DFT results

[r2SCAN+rVV10] amorphous SiO2 surface with 4.1 OH groups per nm², band of the Hf-O stretch of OH bonded to Hf (one mode per cell) at the reacting site after the step (O)2Hf(NEtMe)2* + H2O → (O)2Hf(NEtMe)(OH)* + HNEtMe (earlier: Hf(NEtMe)4 binds at O-H and loses NEtMe as HNEtMe, then the grafted group loses NEtMe as HNEtMe to another O-H), A_cell = 1.5 nm² (remark: such values missed their lab check in r2SCAN+rVV10; one small patch, and a learned potential made the glass; the product may have lower forms; less sure, as it couples to atoms that were held): harmonic frequency = 690 cm⁻¹, harmonic wavenumber after deuteration (H → D) = 664 cm⁻¹